DFT results

With PBEsol on HSE06 geometries, we obtain for Co on Si's site in 3C-SiC (space group F-43m) (3C polytype, charge -2, spin 3/2, about Td symmetry, nucleus: Co with 4 C at 2.02 Å, part of the defect and with the most spin) a net spin within the atom's Voronoi cell of 1.424 electrons.